SbGaSeTe2 (R3m)
functional: rev-vdW-DF2
volume: 28.1 Å^3/atom

HfV2SnS8 (P2/m)
functional: BEEF-vdW
remark: doubtful: it relaxed to a cell whose proportions differ from the given one's by over 8%
N(E) within ~0.4 eV of EF: 0.516 states/eV per atom
spin polarization ratio near the Fermi energy: 77.47 %
largest atomic spin magnetic moment: 1.132 Bohr magnetons

Y2Co2O5 (P42/m)
functional: PET-OMat-S (machine-learned potential)
elastic stiffness c44: 25.05 GPa
Poisson's ratio (Hill): 0.316
longitudinal sound speed in the polycrystalline material: 5.375 km s⁻¹
isotropic aggregate VS: 2.786 km s⁻¹
elastic Debye temperature θD: 408.0 K

ordered Mg0.25Hg0.75Se (Pc)
functional: r2SCAN
volume: 28.8 Å^3/atom

BeCu2SiS4 (I-4)
functional: HISS
computed electronic band gap: 3.53 eV

MnPd (P4/mmm), +2% (001) biaxial strain
functional: LDA
remark: not the ground state; doubtful
energy difference ΔE with respect to the unstrained lattice: 3.787 meV/atom

MgZnSSe (R3m), +2% biaxial strain in the (10-10) plane
functional: PBEsol+D3(BJ)+SOC
computed minimum direct energy gap: 1.587 eV

Ni3Al5 (C2/m), +3% (001) biaxial strain
functional: EAM (force field)
energy difference ΔE with respect to the unstrained lattice: 14.39 meV/atom
direction-averaged in-plane stress σip (positive for tension): 5.299 GPa

K3CeAs2S8 (P21/c)
functional: PBEsol
average nearest-neighbor distance at the 4-coordinate As site: 2.189 Å

C5H3I2N (Fmm2), under an applied pressure of 2 GPa
functional: HSE06+D3
computed electronic band gap: 3.75 eV

CdZr3N (Cmcm)
functional: r2SCAN
N(E) within ~0.2 eV of EF: 0.552 states/eV per atom
G_VRH: 72.42 GPa
Young's modulus E in the Hill approximation: 183.3 GPa
Poisson's ratio (Hill): 0.266
longitudinal sound speed in the polycrystalline material: 5.598 km s⁻¹
isotropic aggregate VS: 3.163 km s⁻¹

FeAu9Cu2 (P4/mmm), using the FePt9Cu2 cell parameters
functional: PBEsol
average distance from each atom to its closest neighbor: 2.714 Å
average nearest-neighbor distance at the 12-coordinate Au site: 2.718 Å

Ir6LiAl5 (Cmmm), +1.5% uniaxial deformation along [001]
functional: PET-OMat-S (machine-learned potential)
volume: 13.5 Å^3/atom

Ag4Pb (R-3m)
functional: AM05
computed electronic band gap: 0.00 eV

barium metaniobate (Pmma)
functional: r2SCAN
electron band mass: 0.65 m₀

MgHfN2 (P3m1)
functional: HSE06
lattice parameter a: 3.249 Å
c: 5.429 Å
density ρ: 7.720 g/cm^3
average distance from each atom to its closest neighbor: 2.074 Å
minimum first-shell coordination distance d_min of Mg: 2.016 Å
longest Mg bond length in the first coordination shell: 2.154 Å

Mg7SnO8 (R-3m)
functional: LMBJ
computed electronic band gap: 0.21 eV

ordered GeS0.5Se0.5, 2D form
functional: WC
remark: doubtful: it includes the strain energy of another functional's geometry
ΔEf: -0.20 eV per atom

YAuO2 (P63/mmc), -0.5% biaxial strain in the (0001) plane
functional: CHGNet 0.3.0+D3(BJ) (machine-learned potential)
volume: 16.3 Å^3/atom

Fe5InAl4 (P4/mmm)
functional: PBEsol
ΔEf: -0.20 eV per atom

C4H12Al2B12Cl12 (P21/c)
functional: LMBJ
computed electronic band gap: 4.34 eV

PtCuAl3 (I4mm)
functional: PBEsol
N(E) within ~0.2 eV of EF: 0.255 states/eV per atom

C49 TiSi2 (Cmcm)
functional: HSEsol
N(E) within ~0.2 eV of EF: 0.196 states/eV per atom

CrGaF6 (R-3)
functional: PBEsol
remark: doubtful
average nearest-neighbor distance at the 6-coordinate Ga site: 1.901 Å

MgHg4Zn2Se7 (Imm2)
functional: r2SCAN
remark: doubtful: the gap is so narrow that the bands may be inverted
orientationally averaged effective hole mass (harmonic average): 0.095 m₀

MgMnIrPt (F-43m)
functional: HSE06
remark: not the ground state
bulk elastic modulus: 162 GPa

ZrTaV4 (I-4m2)
functional: PBEsol
remark: doubtful: the average over energy may be far from the value at the Fermi level itself, and can even change the other way
N(E) within ~0.4 eV of EF: 1.484 states/eV per atom

In3Ga3PSb5 (Pm)
functional: PET-MAD-S 1.6 (machine-learned potential)
lowest optical-branch frequency at the BZ center (negative for an imaginary mode): 38.34 1/cm

Sn7S2Se2Te3 (R-3m)
functional: PBEsol
volume: 27.4 Å^3/atom

CuCNSe (P63mc)
functional: PBEsol
ΔEf: 0.29 eV per atom

IrCo2Cu2Al (Imm2), under an applied pressure of 6 GPa
functional: HSE06
remark: doubtful
volume: 12.5 Å^3/atom

Ca3SrNb2O9 (P-3m1)
functional: HSE06
remark: doubtful
orientationally averaged effective hole mass (harmonic average): 1.785 m₀